Computed values

r2SCAN+U gives Mg$_{3}$Mn$_{2}$O$_{6}$ in C2/m a volume of 10 Å³/atom. r2SCAN predicts that a dilute solid solution of copper in Hf$_{2}$Al$_{4}$Si$_{2}$C$_{7}$ in R$\bar{3}$m has a heat of solution of Cu of 1.39 eV, a heat of solution of Cu at saturation of 1.55 eV, a change of volume by one atom of Cu of 5.6 Å³ and an excess of the heat at saturation over that from the element of 0.16 eV. r2SCAN gives IrPd$_{11}$Au$_{4}$Sn$_{12}$Sb$_{4}$ in Cm an energy of formation of -0.4 eV/atom. r2SCAN predicts that Zr4Ta9CuC11 in P1 (no spin) has a density of 11.70 g/cm³, a cohesive energy of 7.99 eV/atom and a states at Fermi level of 0.268 per eV per atom. r2SCAN gives NiCu2Al3 in P-3m1 a net moment of 0.0 μB/atom. r2SCAN+rVV10 predicts that a (111)-oriented surface of LaSCl in F$\bar{4}$3m (remark: may be polar) has a surface energy of 0.7 J/m2. HSE06 gives ZnInGaP$_{4}$H$_{4}$ in I$\bar{4}$ a net moment of 0.0 μB/atom. r2SCAN gives Mg$_{3}$AsN in Cmcm an energy of formation of -0.7 eV/atom. HSE06 predicts that Hg$_{3}$As$_{4}$O$_{12}$I$_{2}$ in C2/m has a theoretical least direct gap of 1.94 eV and a theoretical band gap with spin-orbit coupling of 1.75 eV. r2SCAN predicts that Cu$_{2}$Nb$_{7}$TcO$_{20}$F in Cm has a net moment of 0.0 μB/atom. r2SCAN gives Cu$_{3}$SeCl$_{2}$ in Imm2 a net moment of 0.0 μB/atom. r2SCAN predicts that $\mathrm{H_{i}}$ in B2 CoBe has a binding energy of one added H atom of -0.17 eV, a volume that one added H atom takes up of 4.1 Å³ and a change of the cell's net moment with one H atom added of -0.87 μB. r2SCAN predicts that Y$_{5}$Se$_{6}$S$_{2}$ in P4$_{3}$32 has a net moment of 0.0 μB/atom. r2SCANh gives Y$_{11}$AgGa$_{20}$O$_{48}$ in C2 a theoretical least direct gap of 1.57 eV and a density of 5.84 g/cm³. r2SCAN gives the (210) surface of ZrCuSi in Pnma a surface energy of 1.8 J/m2. r2SCAN gives Sc$_{3}$Zr$_{4}$MoN$_{8}$ in I4/mmm (remark: the magnetic order is undecided) a largest atomic moment of 0.69 μB, a magnetisation of 0.06 T, a size of the spin polarisation at Fermi level of 17 % and a lead of parallel spins over the best other order of 3.5 meV per magnetic atom. r2SCAN gives Be$_{3}$AlN$_{3}$ in P6$_{3}$/mmc a density of 3.17 g/cm³, an energy above competing phases of 76 meV/atom and a cohesive energy of 5.45 eV/atom. r2SCAN gives Mg$_{3}$BeGa$_{5}$ in P321 a density of 4.61 g/cm³, a cohesive energy of 2.66 eV/atom and a states at Fermi level of 0.175 per eV per atom. r2SCAN+rVV10 gives K$_{8}$FeSb$_{7}$S$_{16}$ in C2 a volume of 29 Å³/atom. HSE06+D3 predicts that HgI$_{2}$ in Ibam has a theoretical band gap of 2.1 eV. As measured, HgI2 (P42/nmc) has a band gap of 2.13 eV (300 K). derived from a search for surface states (r2SCAN) predicts that ZnInAl$_{4}$As$_{5}$Te in Pmn2$_{1}$ has a share of the crystal's semilocal gap that the face keeps of 98 %. r2SCAN predicts that a neutral N vacancy in Al13TiO7N9 in Pm (N-rich) has a defect formation energy of 5.2 eV. DD-r2SCANH with spin-orbit coupling predicts that RbCu$_{2}$PaS$_{4}$ in C2/m has a theoretical band gap of 1.9 eV. r2SCAN+rVV10 gives Mg3ZnO4 in I4/mmm a density of 4.51 g/cm³, an energy above competing phases of 16 meV/atom and a cohesive energy of 4.99 eV/atom. r2SCAN predicts that Hf$_{3}$Os$_{2}$AuBi in I4/mmm has a density of 15.58 g/cm³, a cohesive energy of 6.41 eV/atom and a states at Fermi level of 0.47 per eV per atom. r2SCAN+rVV10 gives a (110)-oriented surface of Sb(N$_{3}$)$_{3}$ in P$\bar{1}$ a surface energy of 0.2 J/m2. r2SCAN gives KHf$_{20}$Ta$_{6}$C$_{24}$Se$_{4}$ in P2/m a volume of 14 Å³/atom. r2SCAN+rVV10 gives Nd3AsSe3 in R3c a bulk modulus of 74 GPa. r2SCAN gives LiNdW$_{2}$O$_{8}$ in I$\bar{4}$ a density of 6.88 g/cm³ and an energy above competing phases of 21 meV/atom. r2SCAN+rVV10 predicts that Be$_{7}$P$_{3}$ON$_{9}$ in Pmm2 has an energy of formation of -1.4 eV/atom. r2SCAN gives SrIrAs in P2$_{1}$3 a density of 8.42 g/cm³, an energy above competing phases of -28 meV/atom, a cohesive energy of 4.83 eV/atom and a states at Fermi level of 0.21 per eV per atom. r2SCAN predicts that a (116)-oriented surface of Ni$_{8}$Al$_{2}$P in I4/mmm (nonmagnetic calculation) has a surface energy of 2.0 J/m2.